{"compound": "alpha-AlF3 (01-12), 5-fold coordinated site", "system": "ligand transfer F* + SiCl3(CH3) → Cl* + SiFCl2(CH3), which hands Cl to a top Al atom (originally bonded to 5 F), 1.92 nm² slab cell", "method": "HSE06-D3(BJ)//r²SCAN+rVV10", "remark": "r2SCAN+rVV10 missed its lab check on barriers; a more strongly bound state lies off this path; the ligand ends on another atom", "overall barrier height with desorption, max(E_j − E_i) for state j after state i [eV]": 0.64}
{"compound": "initially bare monoclinic HfO2(-111), after adding 10.7 HF per nm²", "system": "one impact of a neutral 25 eV Ar atom, incidence along the normal, b = 1.08 Å to F at height 1.5 Å above the top and b = 1.79 Å to F at height 0.9 Å above the top, aimed 0.1 Å from the highest Hf atom, slab at 0 K, depths referenced to the host's highest atom, positive below, negative above", "method": "r²SCAN molecular dynamics", "remark": "the total energy wasn't well conserved; one trajectory, not a mean", "increase in potential energy at t = 44 fs [eV]": 7.93, "increase in potential energy at t = 57.5 fs [eV]": 9.76, "increase in potential energy at t = 71 fs [eV]": 10.70, "increase in potential energy at t = 83.6 fs [eV]": 10.17, "increase in potential energy at t = 124.1 fs [eV]": 12.67, "increase in potential energy at t = 490.3 fs [eV]": 9.53}
{"compound": "interstitial Ga atom in the vicinity of the a-Al2O3/a-InGaZn4O7 interface", "system": "on the amorphous InGaZn4O7 side of interface 1 at 1.0 Å, 5 O neighbours in the +3 state and 3 O + 1 Zn in the +1 state", "method": "TASK", "remark": "one site in one model; includes a wider rearrangement of the stack; the defect moves or rebonds away from this site; the same calculation in HSE06 missed its lab check", "+3/+1 trap level above the valence band edge of amorphous InGaZn4O7 [eV]": 2.24}
{"compound": "(001)-oriented anatase TiO2 after surface hydroxylation (4.7 × 10¹⁴ terminal OH groups/cm²)", "system": "surface Ti atom (bonded to 6 O; 1.4 Å below the adsorbate-free surface's top heavy atom) beside intact adsorbed HfCl4, adsorption density 0.78 nm⁻²", "method": "r²SCAN+rVV10", "remark": "the real surface's full reconstruction is left out", "d_min(Ti–O) [Å]": 1.77, "maximum Ti–O bond length [Å]": 2.24}
{"compound": "MgO", "space_group": "Fm-3m", "system": "Al on Mg's site next to Ti on Mg's site, charge +1, spin 1, about C2v symmetry, nucleus: Ti with 6 O at 2.14 to 2.17 Å, part of the defect and with the most spin", "method": "PBEsol on HSE06 geometries", "remark": "transition-metal guests' couplings missed their lab check; much of the isotropic part may be the PAW potential's error; the orbital term is left out, and may be large", "⁴⁷Ti isotropic hyperfine coupling constant [MHz]": 27.2}
{"compound": "OH-terminated α-cristobalite SiO2(101) bearing 4.9 single Si–OH groups per square nanometer", "system": "O atom (in C3H9O5Si; bonded to C and Si; accepting an H bond from O; one of 2 alike) of the adsorbed product of the step O-SiMe(OMe)2* + O3 → O-Si(OMe)2(OOOMe)* (earlier: SiMe(OMe)3 binds at O-H and loses OMe as MeOH), adsorption density 0.61 nm⁻²", "method": "r²SCAN+rVV10", "remark": "the product may have lower forms", "length of the O–C bond [Å]": 1.44, "length of the O–Si bond [Å]": 1.62, "H···acceptor distance of the hydrogen bond accepted from O [Å]": 1.73, "z − z(top heavy atom of the adsorbate-free surface) [Å]": 1.2}
{"compound": "4H-silicon carbide", "space_group": "P63mc, #186", "system": "carbon-carbon pair (C_i–C_Si), 4H polytype, charge +1, spin 1/2, on the quasi-cubic site of Si, about Cs symmetry, nucleus: C with 3 C at 1.40 to 1.52 Å, part of the defect and with the most spin", "method": "r²SCAN on HSE06 geometries", "remark": "in a test radical the isotropic part was over 25% off the all-electron value", "carbon-13 contact hyperfine coupling [MHz]": 163, "anisotropic ¹³C HFC A_aniso (A∥ = A_iso + 2A_aniso) [MHz]": 67.5}
{"compound": "the reactant complex of the gas-phase abstraction Al(CH3CH(CH3)O)(CH3)2 + CF3 → Al(CH3CH(CH3)O)(CH2)(CH3) + CHF3", "system": "doublet", "method": "ωB97X-D3(BJ)", "distance between the C and H atoms whose bond is broken in the reaction [Å]": 1.10, "Mayer bond order (MBO) of the C–H bond cleaved during the reaction": 0.93, "C-H internuclear distance for the bond formed in going from reactants to products [Å]": 3.38, "Mayer bond index of the C-H bond that the reaction creates": 0.00}
{"compound": "otherwise clean (001) surface of GaAs in the β2(2×4) structure", "system": "reaction Al(CH3)2* → AlCH3* + CH3* (decomposition of an adsorbed fragment; the group's CH3 moves to a surface Ga atom that is two bonds from its site, and its Al atom bonds to a surface As atom that is bonded to its site) at a threefold atom at the trench's edge and the dimer atom that it bears (Ga-CH3 and As-Al(CH3)2), in-plane supercell area 2.55 nm²", "method": "r²SCAN+rVV10", "remark": "this method missed its lab check on barriers; the surface rearranged as it relaxed", "energy barrier [eV]": 1.05, "barrier for the reverse reaction [eV]": 0.52}
{"compound": "a-In-Zn-O (cation ratio In:Zn = 1:5)", "system": "Zn atom (bonded to 4 O; 3.79 Å from the defect) at an O vacancy holding one H (charge -1; as H on metal; the missing O was bonded to 4 Zn; nearest metals Zn at 1.7 Å, Zn at 1.8 Å, Zn at 1.9 Å, Zn at 2.1 Å and Zn at 3.2 Å)", "method": "r2SCAN", "remark": "such values missed their lab check; a learned potential made the glass; it may ionize in a larger cell; metals trap two of the electrons, and in HSE06 such forms are almost never as stable as charge +1", "⁶⁷Zn quadrupolar coupling constant C_Q [MHz]": -23.1, "η (EFG)": 0.52}
{"compound": "interstitial H near the interface of pseudomorphic Al0.5Ga0.5N on GaN(0001)", "system": "2.4 Å into the Al0.5Ga0.5N from interface 1, the Ga face, (0001), of GaN against Al0.5Ga0.5N, bonded to 1 N at charge +1, bonded to 1 Al + 2 Ga at charge -1", "method": "r2SCAN", "remark": "one site in one model; one charge is only metastable; the same calculation in HSE06 missed its lab check", "thermodynamic charge transition level ε(+1/0) referenced to the GaN valence band maximum [eV]": 2.85}
{"compound": "hexagonal pentatitanium trisilicide", "space_group": "P63/mcm, #193", "system": "hydrogen hopping between interstitial positions", "method": "r2SCAN", "remark": "not checked against measurements", "classical migration barrier in the [001] direction (no zero-point correction) [eV]": 0.40, "ZPE-corrected diffusion barrier along [001] [eV]": 0.45}
{"compound": "wurtzite gallium(III) nitride", "system": "iron-boron pair (Fe_Ga–B_Ga), charge +1, spin 3, about C1 symmetry, nucleus: Ga with 4 N at 1.93 to 1.95 Å, 3.16 Å from the atom with the most spin", "method": "r²SCAN on HSE06 geometries", "remark": "a state with opposed spins is lower; not HSE06's ground state; the isotropic part lacks core polarization; in a test radical the isotropic part was over 25% off the all-electron value", "Fermi contact term for ⁶⁹Ga [MHz]": -10.5, "Ga-69 dipolar hyperfine constant A_dip (A∥ = A_iso + 2A_dip) [MHz]": 0.95}
{"compound": "F⁻-induced Ge-Si bond rupture with NH4⁺ present in the GeH(OH)2-SiH3 cluster model of SiGe in aqueous media", "system": "with 3 extra water molecules treated explicitly, 1 mol L⁻¹ preassembled etchant, via an associative pathway", "method": "ωB97M-V/SMD//B3LYP-D4", "remark": "this method missed its lab check; ωB97M-V's barriers for Ge and SiGe are far above those from measured etch rates", "ΔE‡_elec(gas) contribution to ΔG‡ (25 °C) [kJ mol⁻¹]": 68.1, "continuum solvation contribution to the Gibbs energy of activation at 25 °C [kJ mol⁻¹]": 6.7, "ΔZPE term of the free-energy barrier ΔG‡ at 25 °C [kJ mol⁻¹]": 6.9, "thermal enthalpy contribution to ΔG‡ at 25 °C [kJ mol⁻¹]": -2.2, "-TΔS term in the Gibbs free energy barrier at 25 °C [kJ mol⁻¹]": 58.0}
{"compound": "diffusion of the pair of substitutional W and a vacancy on Al sites along the Σ5 (310)[001] symmetric tilt grain boundary in CsCl-type IrAl", "method": "PBEsol", "remark": "not checked against measurements; not relaxed in its magnetic state", "energy change on moving the defect from bulk IrAl to the boundary (negative if energetically favourable) [eV]": -1.50}
{"compound": "the reaction HCOOH* → COOH* + H* on Rh(111) precovered with 1.9 (MeCp) per nm²", "system": "1.57 nm² cell", "method": "optB88-vdW//rev-vdW-DF2", "remark": "the same calculation in rev-vdW-DF2 missed its lab check on clean surfaces' barriers", "activation energy from the adsorbed reactant [eV]": 0.42, "reverse barrier height, E_b,rev, from products at infinite separation on the surface [eV]": 1.11}
{"compound": "2×1-reconstructed Si(100) surface with each dimer atom capped by a single hydrogen atom", "system": "reaction Si-H* + In(acac)3 → Si-In(acac)2* + Hacac (ligand exchange on a hydrogen-ended surface), A_cell = 1.18 nm²", "method": "transition-state theory on r²SCAN+rVV10", "remark": "not checked against measurements; crowded by its periodic images", "log10 of the first-order rate constant in s⁻¹ for barrier crossing from the adsorbed state at 100 °C": -8.7, "log10 of the first-order rate constant in s⁻¹ for barrier crossing from the adsorbed state at 200 °C": -4.2, "log10 of the first-order rate constant in s⁻¹ for barrier crossing from the adsorbed state at 300 °C": -1.2, "log10 of the first-order rate constant in s⁻¹ for barrier crossing from the adsorbed state at 400 °C": 1.0}
{"compound": "clean Ir(111) single-crystal surface", "system": "ordered monolayer of the thiol C10H5F17S (R-SH → RS* + ½ H2, R = 1H,1H,2H,2H-perfluorodecyl), grafting density 2.24 molecules/nm², 1 per simulation cell", "method": "BEEF-vdW on rev-vdW-DF2 geometries", "remark": "this kind of calculation missed its lab check; such changes were mostly too negative", "change in work function after coating (Δφ) [eV]": -0.37}
{"compound": "reaction NiCp(NO)* → Ni(NO)* + (Cp)* on Ni-terminated δ-Ni2Si(100) (axes b < a < c) precovered with 4.8 I per nm²", "system": "slab cell with a surface area of 1.05 nm²", "method": "harmonic transition-state theory on RPBE//rev-vdW-DF2", "remark": "the saddle has no imaginary mode on a rigid slab; may be too fast, as any rise to the separated fragments isn't counted; the reactant is unbound in this method, so this means little", "lg(k_fwd/s⁻¹) at 200 °C": 2.1, "lg(k_fwd/s⁻¹) at 300 °C": 3.9, "lg(k_fwd/s⁻¹) at 400 °C": 5.2}
{"compound": "a-Ga-Zn-O (cation ratio Ga:Zn = 2:1)", "system": "O atom (bonded to 2 Ga and 1 Zn at 1.80 to 2.07 Å), quenched structure 4, no defects", "method": "r²SCAN with semicore states", "remark": "such values missed their lab check; a learned potential made the glass", "electric quadrupole coupling constant C_Q of the O-17 nucleus [MHz]": 4.26}
{"compound": "gaseous ZnMe(SiCl3)", "system": "name: methyl(trichlorosilyl)zinc", "method": "binary-encounter-Bethe (BEB) theory on G0W0 levels//ωB97X-D3(BJ)", "remark": "not checked against measurements", "Maxwellian-averaged ionization rate coefficient at an electron temperature of 2 eV [m³/s]": 4.2e-16, "Maxwellian-averaged ionization rate coefficient at an electron temperature of 3 eV [m³/s]": 3.8e-15, "Maxwellian-averaged ionization rate coefficient at an electron temperature of 5 eV [m³/s]": 2.6e-14, "Maxwellian-averaged ionization rate coefficient at an electron temperature of 10 eV [m³/s]": 1.4e-13}
{"compound": "a single Co adatom on Mo(110) with Zn in a quarter of its top layer", "method": "RPBE", "remark": "not checked against measurements; the added element's arrangement is assumed", "E_a for hopping along the fast-diffusion direction [eV]": 0.818, "barrier for replacement of a surface-layer atom by the adatom (exchange process) [eV]": 0.762}
{"compound": "gaseous P(NEtMe)2(OH)", "system": "name: bis(ethylmethylamino)(hydroxy)phosphine", "method": "G0W0@ωB97X-D3(BJ)//ωB97X-D3(BJ)", "remark": "not checked against measurements", "ionisation energy of occupied level 18, counted from the highest, degenerate levels grouped [eV]": 20.7, "ionisation energy of occupied level 19, counted from the highest, degenerate levels grouped [eV]": 21.8, "ionisation energy of occupied level 20, counted from the highest, degenerate levels grouped [eV]": 22.4, "ionisation energy of occupied level 21, counted from the highest, degenerate levels grouped [eV]": 24.0, "ionisation energy of occupied level 22, counted from the highest, degenerate levels grouped [eV]": 27.9, "ionisation energy of occupied level 23, counted from the highest, degenerate levels grouped [eV]": 31.5}
{"compound": "thermal RuSi ALD with RuH2(PF3)4 in the first half-cycle and Si2H6 in the second on the Ru/Si-terminated RuSi(110) substrate (CsCl structure type)", "system": "doses: 10 Pa for 2 s then 100 Pa for 10 s, with 5 s purges", "method": "a mean-field microkinetic model on optB88-vdW//rev-vdW-DF2 (worse than guessing on published processes)", "remark": "this model missed its lab check; growth from the precursor alone may be false; unlimited, CVD-like growth from an endless supply of gas, off the film's composition, with solid SiP favoured; not yet steady", "net Ru GPC at 200 °C [atoms/nm²]": 0.86, "net Si GPC at 200 °C [atoms/nm²]": 1.3}